{"formula": "interstitial H at the Σ5 (310)[001] symmetric tilt grain boundary in θ-CuAl2", "case": "solute coverage 2.2 atoms/nm²", "xc": "r2SCAN", "remark": "may include another fault beside the boundary; the solute's site lies off the boundary plane", "shortest H-Al contact [angstrom]": 1.72, "Bader charge on the hydrogen solute [e]": -0.90, "extra boundary-normal displacement of the grains compared with the clean boundary (positive = expansion) [angstrom]": 0.07}